Calculated properties

Li2RaGeSe4 (I-42m), (100) surface, 7.0 Å film; HSE06; calculated E$_g$^dir 3.073 eV
ordered GaP$_{0.6}$As$_{0.4}$(100) surface (C2), slab thickness = 4.4 Å; HSE06@PBE; calculated E$_g$^dir 0.633 eV [experiment: GaP0.6As0.4 (alloy, F-43m): smallest direct gap = 2.16 eV (polycrystal, 1e+17 carriers per cm³, 300 K, electroreflectance)]